DFT results

We ran r2SCAN+rVV10 on BSeF (R3m, No. 160) (calculated at 300 K) and found that its lattice thermal conductivity (a) is 24 W/(m K) and its lattice thermal conductivity (b) is 24 W/(m K).

We ran r²SCAN on CaH$_2$P$_2$O$_7$ (C2/c, No. 15) (calculated at 300 K) and found that its lattice thermal conductivity is 3.6 W/(m K), its isotopically pure lattice thermal conductivity is 3.6 W/(m K), its lattice thermal conductivity in 100 nm grains is 2.7 W/(m K), its lattice thermal diffusivity is 1.8 mm²/s and its heat capacity weighted anharmonic linewidth percent of frequency is 2.1.

When Ba3Rh(CN)3 (P63/m) (at 300 K) is calculated with r²SCAN, the lattice thermal conductivity (a) is 1.7 W/(m K), the lattice thermal conductivity (b) is 1.7 W/(m K) and the lattice thermal conductivity (c) is 3.3 W/(m K).

When SrMg$_2$(PO$_4$)$_2$ (P$\bar{3}$, No. 147) (calculated at 300 K) is calculated with r²SCAN, the lattice thermal conductivity (a) is 2.3 W/(m K), the lattice thermal conductivity (b) is 2.3 W/(m K) and the lattice thermal conductivity (c) is 2.1 W/(m K).

When HfTa(PO$_4$)$_3$ (R3c, No. 161) (calculated at 300 K) is calculated with r²SCAN, the lattice thermal conductivity (a) is 1.5 W/(m K), the lattice thermal conductivity (b) is 1.5 W/(m K) and the lattice thermal conductivity (c) is 1.2 W/(m K).

We ran r²SCAN on SnO(SO$_4$) (C2/c, No. 15) (calculated at 300 K) and found that its lattice thermal conductivity (a) is 3.1 W/(m K), its lattice thermal conductivity (b) is 2.0 W/(m K) and its lattice thermal conductivity (c) is 4.5 W/(m K).

We ran r²SCAN on Cu3VO6 (Cmc21) (at 300 K) and found that its lattice thermal conductivity (a) is 2.1 W/(m K), its lattice thermal conductivity (b) is 1.0 W/(m K) and its lattice thermal conductivity (c) is 3.6 W/(m K).

When Na2Ca3B5O8(SO4)2(OH)2Cl (C2/c) (at 300 K) is calculated with r²SCAN, the lattice thermal conductivity (a) is 1.7 W/(m K).